Computed values

According to DFT (PBE), a two-dimensional (2D) nanosheet of BrCY [C2/m] (2 monolayers) has a DOS near EF (about ±0.2 eV) of 0.270 states/eV per atom.

According to DFT (LDA), a two-dimensional (2D) nanosheet of Janus PtSSe (5 monolayers) (remark: doubtful) has a DOS near EF (about ±0.2 eV) of 0.171 states/eV per atom.

According to r²SCAN+SOC, the (110) surface plane of Cu2Sb2Sr [P4/nmm] (6.8 Å slab) (remark: doubtful) has a DOS near EF (about ±0.2 eV) of 0.402 states/eV per atom.

According to DFT (r2SCAN), a thin (110)-oriented layer of NiW (~9 Å thick, outermost W replaced by Ru) has a DOS near EF (about ±0.2 eV) of 0.983 states/eV per atom.

According to DFT (r2SCAN), the (11-20) surface of AuCuSn2 [P312] (11.0 Å film) has a DOS near EF (about ±0.2 eV) of 0.395 states/eV per atom.

At the PW91 level, the (100) surface of Pt2GeSi [Pmn21] (3.6 Å film) (remark: doubtful) shows a DOS near EF (about ±0.2 eV) of 0.476 states/eV per atom.

At the revPBE level, Fe2Si2Y [I4/mmm] shows a DOS near EF (about ±0.2 eV) of 0.925 states/eV per atom.

At the PBE+D3(BJ) level, a two-dimensional (2D) nanosheet of MoReS4 [Pmma] (3 monolayers) shows a DOS near EF (about ±0.2 eV) of 0.470 states/eV per atom.

At the DFT (PBE) level, the (110) surface plane of rock salt AsLa (15.3 Å slab) shows a DOS near EF (about ±0.2 eV) of 0.262 states/eV per atom.

According to optB86b-vdW, Zr4CN [Cmmm] has a DOS near EF (about ±0.2 eV) of 0.632 states/eV per atom.

According to DFT (r2SCAN), the (010) surface of MnP-type PdSi [Pnma] (5.2 Å film) has a DOS near EF (about ±0.2 eV) of 0.386 states/eV per atom.

According to DFT (PBEsol), KS2Ti [R-3m] has a DOS near EF (about ±0.2 eV) of 0.484 states/eV per atom, a mean Fermi speed of 2.038 10⁵ m/s, a spin polarization P close to the Fermi level of 50.02 % and a maximum spin magnetic moment on a single atom of 0.768 μ_B.

At the DFT (r2SCAN) level, the (100) surface plane of MoSi4W [Cmmm] (9.1 Å slab) shows a DOS near EF (about ±0.2 eV) of 0.402 states/eV per atom.

At the DFT (PBE) level, the (10-10) surface plane of B2TaZr [R-3m] (5.8 Å slab) shows a DOS near EF (about ±0.2 eV) of 0.654 states/eV per atom.

According to DFT (PBE), the (110) surface of V2CB [P4/mmm] (4.2 Å film) has a DOS near EF (about ±0.2 eV) of 0.608 states/eV per atom.

At the DFT (LDA) level, BrPV [P6_3mc] shows a DOS near EF (about ±0.2 eV) of 1.001 states/eV per atom, a spin polarization P close to the Fermi level of -8.44 % and a maximum spin magnetic moment on a single atom of 0.142 μ_B.

At the DFT (LDA) level, a thin (110)-oriented layer of Mo (~9 Å thick, outermost Mo replaced by W) shows a DOS near EF (about ±0.2 eV) of 0.732 states/eV per atom.

At the DFT (PBE) level, the (11-20) surface plane of AgCo [P-6m2] (8.0 Å slab) shows a DOS near EF (about ±0.2 eV) of 1.030 states/eV per atom and a maximum spin magnetic moment on a single atom of 1.833 μ_B.

According to DFT (PBE), a (0001) film of Sc2O3 (about 7 Å thick, with Se for the outermost O) has a DOS near EF (about ±0.2 eV) of 0.696 states/eV per atom.

At the vdW-DF2 level, IrO4Ti [I-4m2] shows a DOS near EF (about ±0.2 eV) of 0.630 states/eV per atom.

At the DFT (PBEsol) level, a thin (100)-oriented layer of GaPd2Sb (around 7 Å in thickness, indices relative to the ordered structure's axes, outermost Sb exchanged for Bi) shows a DOS near EF (about ±0.2 eV) of 0.414 states/eV per atom.

According to DFT (PBEsol), As2BIn [P3m1] has a DOS near EF (about ±0.2 eV) of 0.178 states/eV per atom and a mean Fermi speed of 4.252 10⁵ m/s.

At the DFT (PBE) level, the (100) surface plane of SiVZr [P4/nmm] (11.1 Å slab) shows a DOS near EF (about ±0.2 eV) of 0.752 states/eV per atom.

At the DFT (PBEsol) level, a thin (001)-oriented layer of Si2Ti (~9 Å thick, outermost Ti replaced by Hf) shows a DOS near EF (about ±0.2 eV) of 0.587 states/eV per atom.